First-principles data

| compound | symmetry | functional | remark | result |
|---|---|---|---|---|
| orthorhombic Mg$_2$Y$_4$Ni$_2$CuAg | Amm2 | LDA | doubtful | highest Γ-point phonon frequency of the simulation cell 256.3 cm-1 |
| SnPbFeTaO6 | F-43m | MACE-MPA-0 (machine-learned potential) | not the ground state | highest Γ-point phonon frequency of the simulation cell 762.9 cm-1 |
| monoclinic SeO$_3$ | C2/m | PBE+D3(BJ) | - | highest Γ-point phonon frequency of the simulation cell 708.4 cm-1 |
| cubic ordered Mg$_{0.75}$Zn$_{0.25}$O | Pm-3m | MACE-MPA-0 (machine-learned potential) | - | highest Γ-point phonon frequency of the simulation cell 479.7 cm-1; ΔE$_{mix}$ vs. Fm-3m ZnO and Fm-3m MgO -6.927 meV/atom |